First-principles data

| Formula | Symmetry | System | Method | Remark | Result |
|---|---|---|---|---|---|
| Zr₂CN | P4/mmm | - | GGA-PBE | doubtful: it includes the strain energy of another functional's geometry | E_mix (ref. ZrN and ZrC, both Fm-3m) -48.61 meV/atom |
| ordered ZrGe₀.₅Si₀.₅O₄ | I-4 | vanadium-for-zirconium substitution (site 2 of 2), substitution level 1/4 | DFT-LDA | - | computed widest gap in the density of states around EF 1.671 eV; computed energy of the lowest unoccupied state relative to the highest occupied state 0.170 eV |